DFT results

Pd20AgAu3 [I4/mmm, No. 139], +2.4% uniaxial strain along [110], other dimensions held by r²SCAN => electronic DOS in a window of about ±0.4 eV centered on the Fermi energy 1.423 states/eV per atom, total energy per atom referenced to zero strain 5.382 meV atom⁻¹, uniaxial normal stress (compression negative) 4.466 GPa
Nb3WSi2C6 [P3m1, No. 156], +3% shear strain between [11-20] and [0001] by MN15-L (remark: doubtful: the average over energy may be far from the value at the Fermi level itself, and can even change the other way) => electronic DOS in a window of about ±0.4 eV centered on the Fermi energy 0.422 states/eV per atom
V2SSe3 [Pmm2, No. 25] by rVV10 => electronic DOS in a window of about ±0.4 eV centered on the Fermi energy 0.418 states/eV per atom, spin polarisation in the vicinity of the Fermi level -27.06 %, largest single-site spin moment (m_max) 0.918 μ_B
Zr10CrW [P-1], -0.8% biaxial strain in the (001) plane by r²SCAN => electronic DOS in a window of about ±0.4 eV centered on the Fermi energy 1.271 states/eV per atom, total energy per atom referenced to zero strain 1.335 meV atom⁻¹, mean in-plane stress (negative in compression) -1.337 GPa
In3Ga3PSb5 [Pmm2, No. 25], -3.6% biaxial strain in the (001) plane, other dimensions held by HSE06 => electronic DOS in a window of about ±0.4 eV centered on the Fermi energy 0.303 states/eV per atom
Pd12AuSn3 [P4/mmm, No. 123], +2% uniaxial strain along [001] by GGA-PBEsol => electronic DOS in a window of about ±0.4 eV centered on the Fermi energy 0.739 states/eV per atom, total energy per atom referenced to zero strain 1.729 meV atom⁻¹, uniaxial normal stress (compression negative) 1.963 GPa
Ti5CrMn6 [Immm, No. 71], at 2.5 GPa by GGA-PBEsol => electronic DOS in a window of about ±0.4 eV centered on the Fermi energy 0.918 states/eV per atom
TaMo6Cr [C2/m], Cmmm order by r²SCAN => electronic DOS in a window of about ±0.4 eV centered on the Fermi energy 0.547 states/eV per atom
Zn3Sn3S4Se2 [C2/m, No. 12] by GGA-PBEsol => electronic DOS in a window of about ±0.4 eV centered on the Fermi energy 0.142 states/eV per atom
Rh2AgGe [P4/mmm], P4/mmm order with 33% unlike pairs by HSE06 => electronic DOS in a window of about ±0.4 eV centered on the Fermi energy 0.319 states/eV per atom
Hf3Sc3Rh4In6 [Amm2, No. 38] by revTPSS => electronic DOS in a window of about ±0.4 eV centered on the Fermi energy 0.560 states/eV per atom
CrNbCN [P4/mmm], +2.4% biaxial strain in the (001) plane, other dimensions held by GGA-PBEsol => electronic DOS in a window of about ±0.4 eV centered on the Fermi energy 0.377 states/eV per atom, largest single-site spin moment (m_max) 2.471 μ_B, total energy per atom referenced to zero strain 21.50 meV atom⁻¹, mean in-plane stress (negative in compression) 13.90 GPa